First-principles data

## 4H-carborundum, defect pair of Sc on the Si site and antisite Si on the C sublattice, most favourable atomic arrangement for each defect charge
DFT-HSE06 results
remark: its two charges lie on unlike sites or axes; not checked against measurements
ε(+1/0) − E_VBM at -2% biaxial (001) strain: 1.802 eV
defect level E(+1/0) − Ev in the most stable orientation, uniaxially stressed along [100] to -1% strain: 1.146 eV

## gallium(III) nitride, defect pair of Ca on the Ga site and a H interstitial, most favourable atomic arrangement for each defect charge
DFT-HSE06 results
remark: a charge isn't stable at this strain; not checked against measurements
ε(+1/0) − E_VBM at -2% biaxial (001) strain: -0.019 eV
ε(+1/0) − E_VBM at +2% biaxial (001) strain: -0.001 eV

## zinc(II) oxide, defect pair of Ag on the Zn site and Ga on the Zn site, most favourable atomic arrangement for each defect charge
DFT-HSE06 results
remark: it may have changed its form; not checked against measurements
ε(+1/0) − E_VBM at -2% biaxial (001) strain: 0.789 eV